Calculated properties

Task: estimate the DFT-r2SCAN result for Ti2CN (R-3m, rhombohedral) ((0001)-plane biaxial strain: +3%, cell clamped out of plane).
Answer: density of states within about 0.2 eV of the Fermi level 0.337 states/eV per atom, mean Fermi velocity 5.838 10⁵ m/s, energy relative to the unstrained cell 35.29 meV/atom and mean in-plane stress, positive in tension 18.27 GPa

Task: estimate the GLLB-SC result for Ga5InN6 (Cm, monoclinic).
Answer: calculated smallest direct gap 2.084 eV

Q: What does PBE0@PBE give for a two-dimensional structure of ZrAsBr (uniaxial strain of +2.4% in the sheet plane, transverse to the shortest primitive vector, no Poisson relaxation)?
A: The calculated smallest direct gap is 3.154 eV.

Q: What does DFT-r2SCAN give for Mn4KSbO7 (Cmc2_1, orthorhombic)?
A: The largest spin moment on one atom is 4.420 μB.

Q: What does SevenNet-l3i5+D3(BJ) (machine-learned potential) give for ZrAl2BaO6 (R32, rhombohedral)?
A: The volume is 11 Å³/atom.

Q: What does rev-vdW-DF2 give for MoWS4 (Pm, monoclinic) (remark: doubtful)?
A: The mean electron effective mass is 0.64 m_e.

Task: estimate the PW91 result for Al2GaSb2As (Imm2, orthorhombic) ((001)-plane biaxial strain: +1%).
Answer: volume 28 Å³/atom

Q: What does DFT-PBE give for ReNbS4 (P-6m2, hexagonal)?
A: The density of states within about 0.2 eV of the Fermi level is 0.775 states/eV per atom.